r²SCAN run on LiNi5O6 [C2/m] finished: density ρ = 6.25 g/cm³, decomposition energy ΔEd (compound minus competing phases) = 11 meV per atom, cohesive energy per atom = 4.78 eV per atom
r²SCAN run on K3CaHP2O8 [C2/m] finished: density ρ = 2.77 g/cm³, decomposition energy ΔEd (compound minus competing phases) = -28 meV per atom, cohesive energy per atom = 4.98 eV per atom
r2SCAN+rVV10 run on CaGe2As2 [R-3m] finished: density ρ = 5.02 g/cm³, decomposition energy ΔEd (compound minus competing phases) = 93 meV per atom, cohesive energy per atom = 3.78 eV per atom, DOS at the Fermi level = 0.04 per eV per atom
r²SCAN run on Sr7CuPd8F48 [P1] finished: density ρ = 4.38 g/cm³, decomposition energy ΔEd (compound minus competing phases) = 31 meV per atom, cohesive energy per atom = 3.83 eV per atom
r²SCAN run on Y2Ti3O9 [Pnma] finished: density ρ = 4.63 g/cm³, decomposition energy ΔEd (compound minus competing phases) = 31 meV per atom, cohesive energy per atom = 6.97 eV per atom
r2SCAN+U run on Hg4Ti6Ta4O25 [C2] finished: density ρ = 7.45 g/cm³, decomposition energy ΔEd (compound minus competing phases) = 35 meV per atom
r²SCAN run on κ-Co3AlC [Pm-3m] finished: density ρ = 6.97 g/cm³, decomposition energy ΔEd (compound minus competing phases) = 112 meV per atom, cohesive energy per atom = 5.18 eV per atom, DOS at the Fermi level = 0.35 per eV per atom
r²SCAN run on ThTiN2 [Cmcm] finished: density ρ = 8.61 g/cm³, decomposition energy ΔEd (compound minus competing phases) = 214 meV per atom, cohesive energy per atom = 6.67 eV per atom, DOS at the Fermi level = 0.39 per eV per atom
r2SCAN+rVV10 run on K5SbH3I [Pmc2_1] finished: density ρ = 2.50 g/cm³, decomposition energy ΔEd (compound minus competing phases) = 22 meV per atom, cohesive energy per atom = 2.22 eV per atom
r2SCAN+rVV10 run on KTi4O3N2 [R-3m] finished: density ρ = 4.82 g/cm³, decomposition energy ΔEd (compound minus competing phases) = 31 meV per atom, cohesive energy per atom = 6.32 eV per atom, DOS at the Fermi level = 0.30 per eV per atom
r²SCAN run on Ti4Zn2O [Fd-3m] finished: density ρ = 5.84 g/cm³, decomposition energy ΔEd (compound minus competing phases) = 37 meV per atom, cohesive energy per atom = 4.47 eV per atom, DOS at the Fermi level = 0.52 per eV per atom
r²SCAN run on AgVO3 [Cmcm] finished: density ρ = 4.13 g/cm³, decomposition energy ΔEd (compound minus competing phases) = 54 meV per atom, cohesive energy per atom = 5.01 eV per atom [measured: AgVO3 (orthorhombic): density 5200 kg/m³]
r²SCAN run on Ag3TaO4 [P4_122] finished: density ρ = 8.39 g/cm³, decomposition energy ΔEd (compound minus competing phases) = 50 meV per atom, cohesive energy per atom = 4.89 eV per atom
r2SCAN+rVV10 run on La16RuBi11Te4 [I4/mmm] finished: density ρ = 7.58 g/cm³, decomposition energy ΔEd (compound minus competing phases) = 43 meV per atom, cohesive energy per atom = 4.87 eV per atom, DOS at the Fermi level = 0.45 per eV per atom
r2SCAN+rVV10 run on MnCr6Hf4VO32 [Cm] finished: density ρ = 4.62 g/cm³, decomposition energy ΔEd (compound minus competing phases) = 54 meV per atom, cohesive energy per atom = 5.67 eV per atom
PBEsol run on CuBe3AlO5 [P6_3mc] finished: density ρ = 4.10 g/cm³, decomposition energy ΔEd (compound minus competing phases) = 5 meV per atom